* Cd2SeTe in P4/nmm, (100) surface, 6.2 Å film: GGA-PBEsol (remark: doubtful) density of states within about 0.2 eV of the Fermi energy 0.366 states/eV per atom
* CaCoGa$_4$ in Pmma: HSE (remark: doubtful: it includes the strain energy of another functional's geometry) formation energy -0.33 eV per atom